DFT results

* orthorhombic BaCaGe [No. 62], (100) face, 4.2 Å thick film: DFT-HSE06 calculated band gap 0.47 eV
* trigonal BeMgTe3Zn [No. 156], (11-20) face, 8.5 Å thick film: DFT-PBEsol ionization energy 5.47 eV
* tetragonal AlIr8 [No. 139], (001) face, 5.8 Å thick film: DFT-r2SCAN work function 5.35 eV
* triclinic Bi4O11Ta2 [No. 2]: DFT-r2SCAN calculated widest gap near the Fermi level 3.306 eV, calculated gap between filled and empty levels 3.306 eV